a single SnSe$_2$ sheet on a polar monolayer In$_2$Te$_3$ substrate of the α-In$_2$Se$_3$ structure type (cells: 2×2 on √3×√3, twist: 30°, polar layer: strained to match, dipole toward SnSe$_2$, fourfold side at the interface) was studied in rev-vdW-DF2 (remark: not checked against measurements; rough, as the gap is nearly or fully closed), where its valence band offset (SnSe2's edge minus the polar layer's) equals -0.721 eV, its valence band edge of SnSe2 relative to the vacuum below the polar layer equals -6.485 eV and its conduction band edge of SnSe2 relative to the vacuum below the polar layer equals -5.852 eV.

Within RPBE//rev-vdW-DF2, HCOOH* dissociation to HCOO* + H* on CH$_2$CHCH$_2$/Ru(0001) with 2.9 CH$_2$CHCH$_2$ species/nm² (slab area 1.02 × 10⁻¹⁴ cm² per cell) (remark: any barrier to entering the layer is left out) is found to have an energy of the transition state relative to the gas-phase reactant of 0.18 eV.

the aqueous cleavage of the Zr-O bond of ZrF3-OSi(OH)3 (a cluster model of a silicate of Zr) by HF (3 further explicit waters, etchant at 1 mol/L, a path on which the metal first binds the new group) was studied in PBE0-D3(BJ)/SMD//B3LYP-D4 (remark: this method missed its lab check; includes the metal's uptake of water; the metal may hold too few waters; forms with a further bridge, which can be much lower, were left out), where its Gibbs energy of the reactant complex relative to the separated reactants (25 °C) equals -53.5 kJ/mol, its Gibbs energy of the first transition state relative to the separated reactants (Zr-F forms and H transfer, 25 °C) equals -16.9 kJ/mol, its Gibbs energy of the first intermediate relative to the separated reactants (with the bond whole and a new group other than water on the metal, 25 °C) equals -62.2 kJ/mol, its Gibbs energy of the second transition state relative to the separated reactants (H transfer, 25 °C) equals -62.9 kJ/mol, its Gibbs energy of the second intermediate relative to the separated reactants (with the bond whole and a new group other than water on the metal, 25 °C) equals -63.0 kJ/mol and its Gibbs energy of the third transition state relative to the separated reactants (Zr-O breaks, 25 °C) equals -37.6 kJ/mol.

One impact of a neutral 25 eV Kr atom on amorphous SiO$_2$ bearing F, in a rearranged configuration (normal incidence, impact line 0.56 Å from a F atom 1.4 Å below the top and 0.92 Å from a Si atom 2.3 Å below the top, slab at 0 K) was studied in r2SCAN molecular dynamics (remark: the total energy wasn't well conserved; one trajectory, not a mean; a learned potential made the glass), where its greatest recoil energy of any of the slab's O atoms equals 5.07 eV, its greatest recoil energy of any of the slab's Si atoms equals 2.27 eV and its greatest recoil energy of any of the slab's F atoms equals 10.08 eV.

An O atom (neighbours In at 2.08 Å (which has 5 O), Zn at 2.11 Å (4 O), In at 2.20 Å (5 O), In at 2.36 Å (6 O); 2.85 Å from the defect) at an O vacancy (charge 0; the missing O was bonded to 2 In and 1 Zn; nearest metals Zn at 1.7 Å, In at 2.1 Å, In at 2.5 Å, Zn at 2.7 Å and In at 3.0 Å) in amorphous In-Zn-O with In:Zn = 5:1 (broadened by 1 eV, energy scale aligned to the experimental peak of ZnO) was studied in r2SCAN with half a core hole (remark: not checked against measurements; a learned potential made the glass; it may ionize in a larger cell), where its peak cross-section of the O K-edge absorption (1st of 3 peaks) equals 1.44 Mb, its peak cross-section of the O K-edge absorption (2nd of 3 peaks) equals 0.76 Mb and its peak cross-section of the O K-edge absorption (3rd of 3 peaks) equals 0.45 Mb.

An O atom (bonded to 2 In and 1 Ga at 1.84 to 2.13 Å) (the lower in coupling of 2 such) in amorphous In-Ga oxide (In:Ga = 1:2) (defect-free, quenched sample 8) was studied in LAK on r2SCAN geometries (remark: such values missed their lab check; a learned potential made the glass), where its quadrupole coupling C_Q of ¹⁷O equals 5.02 MHz.

the gas-phase ligand exchange WH2Cp2 + Al(N(CH3)2)3 → WH(N(CH3)2)Cp2 + AlH(N(CH3)2)2 was studied in transition-state theory with Eckart tunneling on ωB97M-V//ωB97X-D3(BJ) (remark: not checked against measurements), where its log10 of the rate constant in cm³ molecule⁻¹ s⁻¹ (100 °C, high-pressure limit) equals -32.2, its log10 of the rate constant in cm³ molecule⁻¹ s⁻¹ (200 °C, high-pressure limit) equals -28.9, its log10 of the rate constant in cm³ molecule⁻¹ s⁻¹ (300 °C, high-pressure limit) equals -26.8 and its log10 of the rate constant in cm³ molecule⁻¹ s⁻¹ (400 °C, high-pressure limit) equals -25.3.

gaseous Ti(NH2)3 (name: triamidotitanium) was studied in binary-encounter-Bethe (BEB) theory on G0W0 levels//ωB97X-D3(BJ) (remark: not checked against measurements), where its total electron-impact ionization cross section at 50 eV equals 12.5 Å², its total electron-impact ionization cross section at 70 eV equals 13.3 Å², its total electron-impact ionization cross section at 100 eV equals 13.0 Å², its total electron-impact ionization cross section at 200 eV equals 10.5 Å², its total electron-impact ionization cross section at 500 eV equals 6.25 Å² and its total electron-impact ionization cross section at 1000 eV equals 3.81 Å².

The band of the antisymmetric C-H stretch of CH3 bonded to C (the higher in wavenumber of 2 such; 2 modes per cell) at the reacting site after the step Ru(dmbd)(CO)3 → Ru(dmbd)(CO)2* + CO* (dmbd = 2,3-dimethylbutadiene) on bare W(110) (1.1 nm² cell) was studied in r2SCAN+rVV10 (remark: such values missed their lab check in r2SCAN+rVV10; the product may have lower forms), where its harmonic wavenumber (intensity-weighted mean) equals 3127 cm-1, its anharmonic wavenumber (Morse estimate) equals 3000 cm-1 and its harmonic wavenumber with D in place of H equals 2314 cm-1.

C on N's site next to Ti on Al's site in wurtzite AlN in P63mc (charge -1, spin 1/2, about Cs symmetry, nucleus: C with 3 Al at 1.89 to 1.92 Å and 1 Ti at 1.93 Å, part of the defect, 1.93 Å from the atom with the most spin) was studied in DD-PBE0 on HSE06 geometries, where its isotropic ¹³C hyperfine coupling a equals -11.8 MHz, its axial ¹³C hyperfine coupling b (A∥ = a + 2b) equals 1.34 MHz and its net spin on the atom (in its Voronoi cell) equals -0.020 electrons.

The 18 O atoms (those within 4 Å of the defect) at an O vacancy with one H 2.9 Å away (charge -1; as H on metal; the missing O was bonded to 2 In and 2 Ga; the metals nearest to the vacant site are Zn at 0.9 Å, In at 2.2 Å, In at 2.4 Å, Ga at 2.6 Å and Zn at 3.4 Å) in non-crystalline In–Ga–Zn oxide with [In]:[Ga]:[Zn] = 2:3:1 was studied in DFT (r2SCAN) (remark: not checked against measurements; a learned potential made the glass; metals trap two of the electrons, and in HSE06 such forms are almost never as stable as charge +1; without the cell's charged background, about 0.2 eV higher per unit of positive charge), where its mean initial-state O 1s binding-energy shift (relative to the same atoms without the defect) equals 0.00 eV.

An O atom (bonded to 3 In and 1 Zn at 1.97 to 2.34 Å) in non-crystalline In–Ga–Zn oxide with [In]:[Ga]:[Zn] = 10:1:1 (defect-free quenched configuration #6) was studied in r2SCAN with semicore states (remark: such values missed their lab check; a learned potential made the glass; the sign means little, as η is near 1), where its quadrupole coupling C_Q of ¹⁷O equals -1.74 MHz.

Within rev-vdW-DF2, the reaction Zr(MeCp)(CH3)* → Zr(CH3)* + (MeCp)* on Si-terminated ZrSi2(021) (axes c < a < b) (remark: this method missed its lab check; no saddle was found on the path) is found to have an energy of the proposed path's top above the adsorbed reactant of 1.83 eV.

Within DFT (r2SCAN), the O atom (of those within 4 Å) whose 1s level changes most at an O vacancy holding one H (charge +1) in amorphous In-Ga oxide (In:Ga = 3:1) (remark: such values missed their lab check; a learned potential made the glass; some sites aren't minima in HSE06; some sites include a lasting rearrangement of the glass) is found to have a size of the quadrupole coupling C_Q of ¹⁷O (mean over the 5 sites where it's bonded to 3 In and 1 Ga) of 2.14 MHz and a size of the quadrupole coupling C_Q of ¹⁷O (mean over the 7 sites where it's bonded to 4 In) of 2.25 MHz.

Si on Hf's site next to Sr on Hf's site in HfZrO4 in Pc (polar orthorhombic phase, Hf and Zr in alternate (001) planes, charge -1, spin 1/2, about C1 symmetry, nucleus: Zr with 7 O at 2.06 to 2.34 Å, 2.15 Å from the atom with the most spin) was studied in DD-PBE0 on HSE06 geometries (remark: this charge is never the stable one; the isotropic part lacks core polarization), where its axial ⁹¹Zr hyperfine coupling b (A∥ = a + 2b) equals -2.83 MHz.

Within r2SCAN on HSE06 geometries, an Al–Al defect pair (AlSi–AlSi) in tetragonal ZrSiO$_4$ in I4$_1$/amd, #141 (charge -1, spin 1/2, about Cs symmetry, nucleus: Zr with 8 O at 2.11 to 2.34 Å, 2.34 Å from the atom with the most spin) (remark: this charge is never the stable one; the isotropic part is numerically unsure by about 3 MHz; the isotropic part lacks core polarization; in a test radical the isotropic part was over 25% off the all-electron value) is found to have an isotropic ⁹¹Zr hyperfine coupling a of 5.35 MHz.

A B–N defect pair (BMg–NO) in B1 MgO (defect charge 0, Cs point symmetry) was studied in DFT (r2SCAN), where its bond length B-N (at the defect) equals 1.411 Å and its net spin moment equals 0 μB.

Within r2SCAN with half a core hole, an O atom (neighbours Ga at 1.81 Å (which has 4 O), Zn at 1.91 Å (4 O), Zn at 1.96 Å (4 O); 2.28 Å from the defect) at an O vacancy (charge +2; the missing O was bonded to 2 Ga and 1 Zn; nearest metals Ga at 2.0 Å, Ga at 2.1 Å, Zn at 2.1 Å, Ga at 2.2 Å and Ga at 3.2 Å) in amorphous Ga-Zn-O with Ga:Zn = 1:1 (broadened by 1 eV, energy scale aligned to the experimental peak of ZnO) (remark: such values missed their lab check; a learned potential made the glass; includes a lasting rearrangement of the glass) is found to have an onset of the O K-edge absorption (where the cross-section reaches 0.25 Mb) of 531.97 eV, a centroid of the O K-edge absorption (over 528 to 548 eV) of 539.03 eV, a peak energy of the O K-edge absorption (1st of 3 peaks) of 536.3 eV, a peak energy of the O K-edge absorption (2nd of 3 peaks) of 542.3 eV and a peak energy of the O K-edge absorption (3rd of 3 peaks) of 547.0 eV.

Within DFT (r2SCAN), an O vacancy with 2 N in place of 2 O beside it near the interface of amorphous Al$_2$O$_3$ on amorphous InGaZnO$_4$ (6.4 angstroms inside the InGaZnO$_4$ (amorphous) from interface 1) (remark: one site in one model; the glass itself may hold the carrier; includes a wider rearrangement of the stack; an unsure charge correction; the same calculation in HSE06 missed its lab check) is found to have a transition level above valence band of amorphous InGaZnO4 (+5/+4) of 0.48 eV.

the reaction Rh(acac)(cod)* → Rh(cod)* + acac* on Rh(111) precovered with 23.5 B per nm² (1.57 nm² cell, acac: acetylacetonate, cod: 1,5-cyclooctadiene) was studied in harmonic transition-state theory on r2SCAN+rVV10//rev-vdW-DF2 (remark: the same calculation in rev-vdW-DF2 missed its lab check on clean surfaces' barriers; the layer has a lower arrangement that the search missed; the barrier may be far too high, as the path may not begin at the reactant's lowest pose; the saddle has no imaginary mode on a rigid slab; the surface itself rearranges; the search may have missed a lower arrangement of the layer; DFT didn't follow the whole path; the saddle is mainly another motion than the bond's breaking; the slab's lower magnetic state isn't used; may be too fast, as any rise to the separated fragments isn't counted), where its log10 of the reaction probability per collision from the gas (300 °C) equals 0.0.

Within LAK on r2SCAN geometries, a Ga atom (bonded to 4 O; 3.51 Å from the defect) at an O vacancy (charge 0; the missing O was bonded to 2 Ga and 1 Zn; nearest metals Zn at 1.5 Å, Ga at 1.8 Å, Ga at 2.1 Å, Zn at 3.1 Å and Zn at 3.3 Å) in amorphous In-Ga-Zn oxide (In:Ga:Zn = 1:1:2) (remark: such values missed their lab check; a learned potential made the glass; includes a lasting rearrangement of the glass) is found to have a quadrupole coupling C_Q of ⁷¹Ga of -21.6 MHz.

Within HISS, O interstitial defect in the vicinity of the orthorhombic HfO$_2$(100)/a-SiO$_2$ interface (1.2 Å into the amorphous SiO2 from interface 1, bonded to 2 O at charge +2, bonded to 1 Hf + 1 Si at charge -2, Fermi level at the VBM of orthorhombic HfO2, against O2 molecules) (remark: one site in one model; not checked against measurements) is found to have a formation energy (charge 0) of 0.92 eV and a formation energy (charge -1) of 4.19 eV.

the pre-reaction complex of the gas-phase protolysis Ru(NH$_2$)F$_4$ + NH$_3$ → Ru(NH$_2$)$_2$F$_3$ + HF (total electron spin 1/2) was studied in r2SCAN-D4//ωB97X-D3(BJ) (remark: not checked against measurements), where its enthalpy at 298 K relative to the separated reactants equals -125.9 kJ/mol.

the TiN/o-Hf$_{0.5}$Zr$_{0.5}$O$_2$/TiN stack in short circuit ((001)-oriented Pca2_1 film, Ti-terminated (111) electrodes) (8 cation planes thick, ordered alloy, rock-salt TiN strained to fit the film, abrupt single-domain model, polarization counted from cubic fluorite, with 1 O removed for each outermost cation at its top interface, polarized away from the top interface) was studied in HSE06 band edges on the r2SCAN+rVV10 line-up (remark: this method missed its lab check; the film became distorted at an interface), where its electron barrier (interface that the polarization points toward) equals 0.85 eV.